Task: estimate the PBEsol ΔSCF on r²SCAN+rVV10 geometries result for an N atom (bonded to 2 C and Si, and to Si of the surface) of intact adsorbed SiMe3(NMe2) on dehydrated amorphous SiO₂ surface exposing strained silicon atoms and bearing 1.4 free OH groups per square nanometer (0.69 nm⁻² coverage) (remark: its lab check passed, but had no case like this; one small patch, and a learned potential made the glass; the surface is metastable, as it has a lower form).
Answer: binding energy Eb of the nitrogen 1s level with respect to the vacuum level of the surface without adsorbates (calibrated to one measured line) 406.20 eV

Q: What does PBEsol on r²SCAN+rVV10 geometries give for a shorted capacitor of wurtzite AlN (0001) between V(110) electrodes (8 cation planes thick, bcc V strained to fit the film, abrupt single-domain model) (remark: the same calculation in r2SCAN+rVV10 missed its lab check; includes any change in the interface's bonding)?
A: The switching-induced shift of the electron injection barrier (P away from minus toward the electrode) is -0.97 eV.

Q: What does transition-state theory on optB88-vdW//r²SCAN+rVV10 give for the reaction Mo(C6H6)2 → C12H11Mo* + H* (by C-H scission) at a full inhibitor layer of acetylacetone (enol) (bound by Hacac → C5H7O2* + ½ H2; 3.3 per nm²) on Mo (110), bare (at a gas pressure of 10 Pa, in a 1.54 nm² simulation cell) (remark: not checked against measurements; a spectator ligand has slipped on or left its metal; a structure isn't fully relaxed; assumes that the H is carried off; with estimated vibrations)?
A: The log10 of net reaction events per site per second at 150 °C, disregarding competing reactions is -28.5, the log10 of net reaction events per site per second at 250 °C, disregarding competing reactions is -23.2 and the log10 of net reaction events per site per second at 350 °C, disregarding competing reactions is -19.6.

Task: estimate the r²SCAN result for the point defect Auᵢ in diamond cubic silicon (Fd-3m) (total spin moment of 0 μB in the +1 charge state and 1 μB in the 0 charge state) (remark: one charge is never the lowest (negative U); other motions may carry the capture; one vibration describes it poorly; from an extrapolated curve; such barriers missed their lab check, and real ones can be far lower).
Answer: Marcus barrier for hole capture in charge state 0 0.45 eV

Q: What does ωB97M-V//ωB97X-D3(BJ) give for the gas-phase dissociation SF4Cl → SF3Cl + F (remark: not checked against measurements)?
A: The dissociation energy at 0 K is 1.82 eV.

Q: What does r²SCAN give for a free-standing 1.28 nm diameter [010] nanowire of NiSi (Pnma) (36 atoms per repeat, as Ni18Si18, 300 K, current along the wire, by projection on atomic spheres)?
A: The proportion of the total ballistic conductance G_bal on atoms with reduced coordination is 67.0 %.

Q: What does HSE give for an O vacancy with added N near the interface of amorphous Al2O3 on amorphous InGaZnO4 (0.2 Å into the amorphous InGaZnO4 from interface 1) (remark: one site in one model; a lower structure may be missing; includes a wider rearrangement of the stack; not checked against measurements)?
A: The dissociation energy for release of a free N atom, defect charge q = +2 in both initial and final states is 2.94 eV, the energy required to remove the N atom to a free atom, with the Fermi level at the VBM of amorphous InGaZnO₄ is 6.61 eV and the N binding energy with EF at midgap of a-InGaZnO₄ (free-atom reference, positive = bound) is 3.98 eV.

Q: What does HSE06 on r²SCAN+rVV10 geometries give for antipolar o-Hf₀.₅Zr₀.₅O₂ (Pbca) with Si substituted at 6.25% of the cation sites (film constrained in plane to the (001) net of the polar phase, biaxially strained by +3%, own lowest-energy orientation, alloy modeled by one Hf₁₅Zr₁₅Si₂O₆₄ SQS) (remark: not checked against measurements)?
A: The energy difference ΔE w.r.t. the monoclinic (m) film is 151.7 meV per formula unit.

Task: estimate the ωB97M-V/SMD//B3LYP-D4 result for the reaction of the F⁻ anion with Si(GeH₃)₂F–GeH₃ (model compound for SiGe) that cleaves the Si–Ge linkage in water (with 3 extra explicit water molecules and 1 M etchant, via an associative route other than the lowest route identified) (remark: this method missed its lab check; rough, as a constrained structure stands in for a saddle; ωB97M-V's barriers for Ge and SiGe are far above those from measured etch rates).
Answer: ΔG‡(25 °C, largest rise from reactants or any earlier minimum) 55.8 kJ mol⁻¹

Q: What does harmonic transition-state theory on optB88-vdW//rev-vdW-DF2 give for SiO* → O* + Si* on the Si-terminated C54-TiSi₂(111) surface (remark: the same calculation in rev-vdW-DF2 missed its lab check on barriers; the surface itself rearranges)?
A: The log10 of the reverse reaction rate per site in s⁻¹ at unit coverages and 300 °C is 9.2.

Task: estimate the r²SCAN+rVV10//rev-vdW-DF2 result for the reaction TaCl4* → TaCl3* + Cl* on Al-terminated Al3Ta(110) (remark: this method puts whole depositions too far uphill; the program warned about an electronic state).
Answer: reaction energy with each species adsorbed separately 0.26 eV

Task: estimate the ωB97M-V//ωB97X-D3(BJ) result for the gas-phase dissociative ionization e⁻ + PH2(NEt2) → PH(NEt2) + H⁺ + 2 e⁻ (remark: not checked against measurements).
Answer: 0 K thermochemical threshold energy 16.56 eV

Task: estimate the r²SCAN-D4/SMD//B3LYP-D4 result for Ga-As bond breaking by H2O in the water-solvated Ga(OH)₂(H₂O)-AsH₂ cluster model of GaAs (model with 4 extra explicit waters, bond hydrolysis in pure water) (remark: this method missed its lab check; in ωB97M-V/SMD it lies below a neighboring minimum, so is no barrier from that side; includes the metal's uptake of water; the metal may hold too few waters).
Answer: Gibbs free energy of TS2 (Ga–As bond cleavage) relative to the separated reactants at 25 °C 14.9 kJ mol⁻¹

Q: What does GGA-PBEsol give for a single Ir adatom on clean GaN(10-10) (remark: the same calculation in r2SCAN+rVV10 missed its lab check on barriers; assumes that the spin changes freely along the path)?
A: The surface migration energy by the hopping mechanism, easiest direction is 0.844 eV and the second-lowest directional hopping barrier for surface diffusion is 1.777 eV.

Task: estimate the r²SCAN result for an O atom (bonded to 2 In and 1 Ga; 2.74 Å from the defect) at an O vacancy (charge +2; the missing O was bonded to 1 In and 2 Ga; nearest metals Ga at 2.3 Å, Ga at 2.4 Å, In at 2.4 Å, Ga at 3.1 Å and Ga at 3.1 Å) in amorphous In-Ga oxide (In:Ga = 2:1) (remark: not checked against measurements; a learned potential made the glass; the structure isn't a minimum in HSE06; includes a lasting rearrangement of the glass; without the cell's charged background, about 0.2 eV higher per unit of positive charge; with the core hole its sign may differ).
Answer: initial-state ΔBE(O 1s) vs. the O mean in the defect-free film -0.14 eV and O 1s binding energy shift in the initial-state approximation, relative to the same atom without the defect -0.04 eV

Q: What does HSE06 band edges on the r²SCAN+rVV10 line-up give for a shorted capacitor of wurtzite Al0.75Sc0.25N (0001) between N-ended TaN(111) electrodes (8 cation planes thick, ordered alloy with zigzag chains of the rarer cation, rock-salt TaN strained to fit the film, abrupt single-domain model) (remark: this method missed its lab check; an electrode reconstructed)?
A: The electron barrier height for polarization directed away from the interface is 2.08 eV, the Φn (P pointing toward the interface) is 2.54 eV, the p-type Schottky barrier with polarisation pointing away from the interface is 3.09 eV and the hole barrier height for polarization directed toward the interface is 2.63 eV.